DFT results

ωB97X-D3(BJ) gives the gas-phase reaction Hf(CH3O)3Cp + Si(OH)(NH2)3 → Hf(OSi(NH2)3)(CH3O)2Cp + CH3OH (second reactant: a molecular model of a silanol on nitride; surface modeled: silicon nitride) an activation entropy at 298 K and 1 bar (from separated reactants, singlet path) of -221.0 J/(mol K) and a zero-point contribution to the activation enthalpy (from separated reactants, singlet path) of -2.7 kJ/mol.

r2SCAN+rVV10 gives the reaction B(CH3)3(g) → B(CH3)2* + CH3* (dissociative adsorption; B(CH3)2 goes to the C atom and CH3 to the Si atom) at two bonded surface atoms (bare Si and bare C) on otherwise H-covered 4H-SiC(11-20) (surface cell area 1.07 nm²) a Bader charge of the reacting Si atom at the transition state of 2.80 e and a Bader charge of the reacting B atom at the transition state of 1.96 e.

B2GP-PLYP-D3(BJ)//ωB97X-D3(BJ) gives the gas-phase dissociative electron attachment e⁻ + AlPhCl2 → AlPhCl + Cl⁻ (remark: not checked against measurements) a thermochemical threshold energy at 0 K of 1.57 eV.

ωB97M-V/SMD//B3LYP-D4 gives the first intermediate in the aqueous cleavage of the Si-N bond of Si(NH2)3-NHBH2 (a cluster model of SiBN) by water (3 further explicit waters, in pure water, associative path; at this point: adduct) a Si-N Wiberg bond order (bond to the leaving group) of 0.59, an intrinsic atomic orbital charge on the central Si of 1.74 e, an intrinsic atomic orbital charge on the leaving N of -0.92 e and a Si-O Wiberg bond order (new bond) of 0.68.

RPBE//rev-vdW-DF2 predicts that the ALD surface step MoO2Cl2* + Si* → MoO2Cl* + SiCl* on Mo(110) with 10.7 nm⁻² of preadsorbed Si (1.12 nm² surface supercell) (remark: an adsorbed state may be short-lived; the surface itself rearranges) has an activation barrier from the separately adsorbed reactants of 0.81 eV.

r2SCAN+rVV10 gives the reaction Ru(EtCp)2 → C14H17Ru* + H* (by C-H scission, on the surface's metal atoms; Ru(EtCp)2 = bis(ethylcyclopentadienyl)ruthenium) at a full inhibitor layer of N,N-dimethylaniline (bound by PhNMe2 → C8H10N* + ½ H2; 2.2 per nm²) on clean TiN(100) (1.78 nm² surface unit cell) (remark: not checked against measurements) a reaction energy (from the separated reactants to the adsorbed products) of 1.42 eV.

HSE06 (partly with r2SCAN force constants) + T-matrix and Boltzmann transport predicts that Sb on Si's site in beta-Si3N4 (P63/m) (charge +1, no free-carrier scattering, 1e20 defects/cm³) (remark: the same calculation in r2SCAN missed its lab check on dopants that give free carriers; this method makes the pure crystal's conductivity far too high) has a mean phonon-defect scattering rate from the mass change alone (2 THz) of 1.9 ns⁻¹, a mean phonon-defect scattering rate from the mass change alone (3 THz) of 19 ns⁻¹, a mean phonon-defect scattering rate from the mass change alone (4 THz) of 76 ns⁻¹, a mean phonon-defect scattering rate from the mass change alone (6 THz) of 190 ns⁻¹, a mean phonon-defect scattering rate from the mass change alone (8 THz) of 89 ns⁻¹ and a mean phonon-defect scattering rate from the mass change alone (12 THz) of 66 ns⁻¹.

ωB97M-V//ωB97X-D3(BJ) predicts that the gas-phase dissociative ionization e⁻ + AlMe2Cl → AlMe2⁺ + Cl + 2 e⁻ (remark: not checked against measurements) has a thermochemical threshold energy at 0 K of 11.36 eV.

r2SCAN predicts that the P-4m2 phase of Si3Ge with boron substituted for 0.694% of its silicon atoms (2.5×10²⁰ dopants per cm³) (ordered alloy, periodic array of neutral dopants, site beside 4 Si, at the undoped r2SCAN lattice, site symmetry -42m, no spin-orbit coupling) (remark: the same calculation in HSE06 missed its lab check; another form is close in energy, and other methods may prefer it) has an optical effective mass along c (undoped host with as many holes in rigid bands) of 0.314 m_e and an optical effective mass perpendicular to c (undoped host with as many holes in rigid bands) of 0.319 m_e.

r2SCAN+rVV10 predicts that a free-standing (100) film of 6 cation layers cut from polar orthorhombic (Pca21) HfO2 (polar axis c, with 2 H2O taken up on each face per 25 Å² cell) (remark: not checked against measurements) has a mean bond length of H2O bound to 1 cation (at the surface) of 2.30 Å and a mean Bader charge of H2O bound to 1 cation (at the surface) of 0.02 e.

r2SCAN predicts that vacancy-compensated Ca-doped Pca2₁ HfO2, Ca on 3.12% of cation sites and vacancies on 1.56% of O sites ((001) film, -3% biaxial strain, one Hf31CaO63 SQS) (remark: not checked against measurements) has a mean static permittivity (at fixed strain) of 19.5, a static permittivity normal to the film (at fixed strain) of 21.4, a mean optical permittivity of 4.68, a static permittivity along the long axis a (at fixed strain) of 17.3, a static permittivity along b (at fixed strain) of 19.9 and a static permittivity along the polar axis c (at fixed strain) of 21.4.

rev-vdW-DF2 gives CH3C adlayer on the Co(0001) surface (0.85 nm² surface supercell) (remark: a forced packing, past saturation) a work function (11.8 per nm²) of 3.12 eV, a mean Bader charge per adsorbate (11.8 per nm²) of -0.39 e, a work function (12.9 per nm²) of 2.97 eV and a mean Bader charge per adsorbate (12.9 per nm²) of -0.38 e.

LAK on r2SCAN geometries predicts that a Ga atom (neighbours O at 1.88, 1.88, 1.95 and 2.02 Å; H at 1.71 Å; nearest metal In at 3.01 Å; 1.71 Å from the defect) at an O vacancy holding one H (charge +1; as H on metal; the missing O was bonded to 1 In and 2 Ga; nearest metals Ga at 1.8 Å, In at 2.1 Å, Ga at 2.8 Å, Ga at 3.2 Å and Ga at 3.2 Å) in amorphous multicomponent oxide with In, Ga and Zn cations in a mole ratio of 1:3:2 (remark: such values missed their lab check; a learned potential made the glass) has a quadrupole coupling C_Q of ⁷¹Ga of 24.9 MHz and a field-gradient asymmetry η of 0.33.

transition-state theory on optB88-vdW//r2SCAN+rVV10 predicts that the reaction Si-H* + SiMe3(NMe2) → Si-NMe2* + SiHMe3 (SiMe3(NMe2) = (dimethylamino)trimethylsilane) on Si(100)-(2×1), with one H on each dimer atom (1.18 nm² cell, gas at 10 Pa) (remark: r2SCAN+rVV10 missed its lab check on sticking probabilities; with estimated vibrations) has a log10 of the net rate per site in s⁻¹, ignoring competing reactions (150 °C) of -13.5, a log10 of the net rate per site in s⁻¹, ignoring competing reactions (250 °C) of -11.5, a log10 of the net rate per site in s⁻¹, ignoring competing reactions (350 °C) of -10.1 and a log10 of the net rate per site in s⁻¹, ignoring competing reactions (450 °C) of -9.1.

HSE06 (relaxed in HSE06) predicts that an interstitial O2 in amorphous InGaZnO_x (In:Ga:Zn = 2:1:2) (mean over near-void sites) (remark: a learned potential made the glass; not checked against measurements, and a related check on crystals missed) has a transition level below conduction band (0/-2) of 0.43 eV, a transition level below conduction band (0/-1) of 0.58 eV and a transition level below conduction band (-1/-2) of 0.27 eV.

LAK + Landauer transport gives the S impurity in the coherent twin boundary (Σ3 [1-10](111) symmetric tilt) of FCC Ir (substitutional solute on the Ir site, 5.21 atoms nm⁻²) (remark: the same calculation in r2SCAN missed its lab check on pure metals' clean boundaries; may not be converged) a specific resistance added to the clean boundary's of 0.548 fΩ m², a specific resistance of 0.648 fΩ m², a mean electron reflection probability of 54.7 % and a Landauer conductance per area of 0.8435 ×10¹⁵ S/m².